DFT results

At the DFT-PBEsol level, H in place of O in a stack of (010) monoclinic HfO2 between (001) TiN electrodes (1.8 Å from the electrode's outer plane at interface 1, at a site bonded to 3 Hf + 1 Ti, 9.4×10¹³ per cm²) (remark: one site in one model) shows a ΔN_Bader of the electrode due to the defect (positive for electrons gained) of 0.44 and a q_B(H), the net Bader charge of -0.57 e.
According to rev-vdW-DF2, the reaction CoF2* → CoF* + F* on Co/Si-terminated CoSi(100) (remark: this method puts whole depositions too far uphill) has a reaction energy for separately adsorbed reactants and products of -0.51 eV.
According to r2SCAN+rVV10, the reaction S-H* + MoO2Cl2 → S-MoO2Cl* + HCl (first ligand exchange) on zinc-blende ZnS(110), with one H2S for each top Zn, a third of them split into SH and H (1.22 nm² cell) (remark: the reference surface relaxed to a lower form) has a TS distance between the H and Cl atoms that become bonded of 1.58 Å, a TS distance between the Mo and S atoms that become bonded of 2.38 Å, a R(S-H) in the transition-state geometry, bond broken of 1.59 Å, a R(Mo-Cl) in the transition-state geometry, bond broken of 2.79 Å and a lower bound on the TS imaginary frequency of 433 cm⁻¹.
According to ωB97M-V//ωB97X-D3(BJ), the gas-phase dissociation GeCl3(OtBu)⁺ → GeCl2(OtBu) + Cl⁺ (remark: not checked against measurements; the ion is at best metastable) has a ΔE_diss(0 K) of 7.17 eV.
According to ωB97M-V//ωB97X-D3(BJ), gaseous SO2F (name: fluorodioxosulfur) has an O 2p weight in the excess-electron MO of the relaxed anion of 55 %, a S 3p weight in the excess-electron MO of the relaxed anion of 15 %, a S 3s weight in the excess-electron MO of the relaxed anion of 15 %, a F 2p weight in the excess-electron MO of the relaxed anion of 9 %, a contribution from outside the free atoms' occupied shells to the extra electron's orbital in the optimised anion of 6 % and an RMS radius of the excess-electron orbital in the relaxed anion of 1.6 Å.
At the DFT (r2SCAN) level, an O interstitial paired with a substitutional Si impurity at the Al site in corundum (aluminium oxide) (charge +1, atom: Si with 6 O at 1.65 to 1.89 Å, part of the defect) shows a ground-state partial charge on silicon from Bader analysis of 3.21 e.
At the hybrid DFT (HSE06) level, O vacancy with added Se near the amorphous Al2O3/amorphous InGaZnO4 interface (0.6 Å into the amorphous Al2O3 from interface 1) (remark: one site in one model) shows a total spin magnetisation in charge state 0 of 0.00 Bohr magnetons, a length of the shortest bond formed by the Se atom, with Al, charge state 0 of 2.465 Å and a partial charge of the selenium atom from intrinsic atomic orbitals, charge state 0 of -0.30 e.
At the optB88-vdW//rev-vdW-DF2 level, the SiI adsorbate on a Si/Ti-terminated (131) slab of C54-type TiSi2 (bulk axes a < b < c) (remark: the same calculation in rev-vdW-DF2 missed its lab check; the surface itself rearranges; some starts fell apart, so it may be short-lived) shows a formation energy w.r.t. SiH4(g) + HI(g) + H2(g) of -1.70 eV.
At the CCSD(T)//PBE0-D3(BJ) level, the gas-phase reaction LaCp2(tBu) → LaCp2 + tBu (remark: not checked against measurements; a large T1 diagnostic) shows a bond dissociation enthalpy (BDE) at 298 K of 241.1 kJ mol⁻¹.
At the DFT (r2SCAN) level, the (21-31) twin boundary of hexagonal close-packed Os (remark: not checked against measurements) shows an ideal work of separation referenced to relaxed pristine surfaces of 6.08 J m-2 and a perfect-crystal cleavage energy for the planes of the boundary of 8.42 J m-2.
According to optB88-vdW//rev-vdW-DF2, Ta(CH3NCH2)/Al3Ta(110) (Al-terminated) (remark: the same calculation in rev-vdW-DF2 missed its lab check) has a formation energy (reference phases: Ta(s), CH4(g), NH3(g), H2(g)) of 2.53 eV.
According to scalar-relativistic CCSD(T), an isolated system of one neutral cadmium atom and one neutral iridium atom (lowest electronic state found, relative to the separate atoms) (remark: not checked against measurements) has a pair interaction energy at an interatomic distance of 0.9 Å of 452.8 eV and a pair interaction energy at an interatomic distance of 1 Å of 284.0 eV.
According to PBE0-D3(BJ), gaseous [Al(NCO)3]2 has a shortest Al-N distance, centre to ligand of 1.756 Å, a longest Al-N bond length, centre to ligand of 1.926 Å, an intrinsic atomic orbital charge on the central Al of 1.35 e, a Bader charge of the central Al atom of 2.54 e and an internuclear distance between the central atoms of 2.855 Å.
At the DFT (r2SCAN) level, N on O's site next to Si on Hf's site in monoclinic HfO2 in P21/c (charge -1, at a 4-fold site of O, C1 symmetry, local vibrational mode: the highest of 2, mainly a stretch of O-Si) (remark: its lab check passed, but had no case like this) shows a Δω_harm (²⁸Si→³⁰Si at defect Si) of -7.5 cm⁻¹.
According to r2SCAN+rVV10, a wurtzite-phase GaN(0001) film with top and bottom RuAl(110) electrodes shorted together (8 cation planes thick, CsCl-type RuAl strained to fit the film, abrupt single-domain model, planes counted from the interface that the polarization points away from) (remark: not checked against measurements; the electrode is strained by up to 7.6%) has an average Bader charge of the cations in cation plane 7 of 1.61 e and an average Bader charge of the cations in cation plane 8 of 1.24 e.
At the ωB97M-V/SMD//B3LYP-D4 with no outer waters level, [Ni(C6H4O2)(OH)(H2O)3]− in water (octahedral, triplet, ligand bound by 2 phenolic O; ligand, in any protonation state: catecholate) shows a lowest Wiberg bond order from Ni to the ligand's phenolic O of 0.22, a highest Wiberg bond order from Ni to the ligand's phenolic O of 0.23, a Wiberg index W_Ni–OH of 0.22, a smallest Wiberg bond order among the Ni–OH2 bonds of 0.10 and a largest Ni–water Wiberg bond order of 0.14.
At the HSE06-D3(BJ) on r2SCAN+rVV10 geometries level, one Ar atom on free-standing monolayer 1H-MoS2 with O in place of one S of the upper face (in its physisorption well on the upper side) shows a calculated band gap at Γ for a periodic sheet of 81 atoms of 2.12 eV.
According to RPBE//rev-vdW-DF2, N2H4 adsorbed on Hf/N-terminated HfN(100) (remark: the same calculation in rev-vdW-DF2 missed its lab check; the program warned about an electronic state) has an adsorption energy, with more negative values meaning stronger binding of -0.61 eV and a formation energy w.r.t. NH3(g) + H2(g) of 1.40 eV.
According to HSE06 on r2SCAN geometries, an O atom (bonded to 3 In; 2.77 Å from the defect) at an O vacancy holding one H (charge +1; as H on metal; the missing O was bonded to 3 In and 1 Ga; nearest metals Ga at 1.9 Å, In at 2.5 Å, In at 2.5 Å, In at 2.6 Å and Ga at 3.3 Å) in low-density non-crystalline InGaZnO4 (mass density 5.53 g/cm³) (remark: such values missed their lab check; a learned potential made the glass) has a ¹⁷O quadrupole coupling constant (C_Q) of 3.87 MHz.
According to DFT (r2SCAN), Cl substituting for Al at the RuAl(110)/Ta-terminated WC-type TaN(0001) coincidence interface (most stable site, one solute atom per 1.51 nm², matched at 6:10 surface cells, rotated by 24.7°, TaN strained by 1.6% and -0.5%) (remark: an idealized interface, with no sites tried inside the TaN) has a shortest Cl-Ru distance from the solute of 2.28 Å, a shortest Cl-Ta distance from the solute of 2.55 Å, a shortest Cl-Al distance from the solute of 2.77 Å, a Bader charge of the Cl solute of -0.68 e and a Voronoi volume of the Cl solute of 13.4 Å3.
According to DFT (r2SCAN), a Zn atom (bonded to 4 O; 3.23 Å from the defect) at interstitial H (charge -1; as H on metal; nearest metals Zn at 1.6 Å, In at 2.1 Å, Zn at 2.6 Å, Zn at 3.2 Å and Zn at 3.2 Å) in amorphous indium-zinc oxide (1:5 In:Zn) (remark: such values missed their lab check; a learned potential made the glass; usually not the lowest form at this charge) has a QCC C_Q for Zn-67 of 21.5 MHz and an electric field gradient asymmetry parameter of 0.65.
According to RPBE on rescaled r2SCAN geometries, interstitial H in WN in Pm-3m (most stable site, H next to 6 W, H taken from H2 gas) (remark: not checked against measurements) has an energy of solution ΔE_sol (ZPE not included) of 0.25 eV and an energy of dissolution (r2SCAN ZPVE included) of 0.26 eV.
According to optB88-vdW//r2SCAN+rVV10, the reaction Ru(EtCp)(NC4H4) → Ru(EtCp)* + NC4H4* (Ru(EtCp)(NC4H4) = (ethylcyclopentadienyl)(pyrrolyl)ruthenium) at a full inhibitor layer of bis(dimethylamino)dimethylsilane (bound by SiMe2(NMe2)2 → SiC6H17N2* + ½ H2; 1.9 per nm²), less one molecule per cell, on pristine Ru(0001) (1.57 nm² cell) (remark: not checked against measurements) has a ΔE_rxn (separated reactants → adsorbed products) of -2.48 eV.
At the r2SCAN ΔSCF level, an O atom (bonded to 3 Hf at 2.04 to 2.24 Å; 4.7 Å into the monoclinic HfO2(001) from the electrode's outer plane) in a stack of Ti3AlC(001)/m-HfO2(001)/Ti3AlC(001) MIM structure (remark: atoms' shifts narrowly missed their lab check; one small model of the interface; the stack's own moments are left out; the shift's zero is unsure by a few tenths of an eV) shows a ΔE_B(O 1s) relative to the m-HfO2(001) average taken 3–5.5 Å from the metal electrode of -0.16 eV.
According to B2GP-PLYP-D3(BJ)//ωB97X-D3(BJ), the gas-phase ion-pair formation e⁻ + Y(OMe)2 → Y(OMe)⁺ + OCH3⁻ + e⁻ (remark: not checked against measurements) has a thermochemical threshold E_th(0 K) of 8.87 eV.
According to r2SCAN+rVV10//rev-vdW-DF2, CH2CHC* → CHCHC* + H* on the Mo/N-terminated β-Mo2N(001) surface (remark: not checked against measurements; the program warned about an electronic state) has a reaction energy for separately adsorbed reactants and products of 0.86 eV.
According to r2SCAN + Boltzmann transport with a constant mean free path, β′-ZnAu (r2SCAN structure) (remark: not checked against measurements; the lattice has imaginary phonons at 295 K in one or more functionals) has a transverse ordinary magnetoresistance Δρ/ρ_0 (three-axis mean, B × mean free path = 100 T·nm) of 0.39 %, a transverse ordinary magnetoresistance Δρ/ρ_0 (three-axis mean, B × mean free path = 1000 T·nm) of 15 %, an orbital Δρ_∥/ρ_0 averaged over three axes at Bℓ = 100 T·nm of 0.15 % and an orbital Δρ_∥/ρ_0 averaged over three axes at Bℓ = 1000 T·nm of 5.8 %.
At the rev-vdW-DF2 level, the reaction MoH2Cp2* → MoH2(cyclo[CCHCHCHCH])(Cp)* + H* on Si-terminated Mo5Si3(110) (remark: this method missed its lab check; the saddle has no imaginary mode on a rigid slab) shows a transition-state energy relative to the adsorbed reactant of 0.76 eV and an E_a,app (from the gas-phase reactant) of -0.81 eV.
According to ωB97X-D3(BJ), gaseous Fe(CO)4(NH3)⁺ (doublet, cation of: amminetetracarbonyliron) has a ∠(C–Fe–N)_max of 164 °.
According to DFT (r2SCAN), the 13 O atoms (those within 4 Å of the defect) at an O vacancy (charge 0; the missing O was bonded to 1 In and 2 Ga; nearest metals In at 1.6 Å, Ga at 1.7 Å, Ga at 2.9 Å, In at 3.1 Å and Zn at 3.4 Å) in amorphous In-Ga-Zn oxide (In:Ga:Zn = 1:2:1) (remark: not checked against measurements; a learned potential made the glass; includes a lasting rearrangement of the glass) has a mean initial-state ΔE_B(O 1s) relative to the same atoms with no defect of -0.19 eV.
According to r2SCAN on r2SCAN+rVV10 geometries, the reaction B-O + NH3 → B-NH2 + H-O of one molecule with one B-O bond in borophosphosilicate glass with three B and two P to 14 Si (modelled as Si28B6P4O75) (at one 1.36 Å bond picked for a low product, with the attacked B bonded to 3 O, and the leaving O to 1 B and 1 Si at an angle of 149° to the bond) (remark: the same calculation in r2SCAN+rVV10 missed its lab check on reaction energies; the glass is a bond-switching model; other bonds change too) has an energy of reaction from the separated gas molecule and glass, negative when energetically favored of -0.52 eV.
At the LC-ωPBE-D3(BJ)/SMD//B3LYP-D4 level, the Ga-P hydrolysis step in acidic wet etching of GaP (modeled by the Ga(OH)2(H2O)-PH2 cluster) with aqueous H3O⁺ (3 further explicit waters, etchant at 1 mol/L, hydrolysis) (remark: this method missed its lab check; includes the metal's uptake of water; the metal may hold too few waters) shows a ΔG of the reactant complex vs. separated reactants (25 °C) of -10.0 kJ mol⁻¹, a TS1 Gibbs energy minus the sum of the isolated reactant Gibbs energies (H transfer, T = 25 °C) of 41.1 kJ mol⁻¹, a Gibbs free energy of the intermediate (bond intact, no new ligand other than water on the metal) relative to the separated reactants at 25 °C of -5.1 kJ mol⁻¹ and a G_rel of the product complex (25 °C, reference: infinitely separated reactants) of -12.2 kJ mol⁻¹.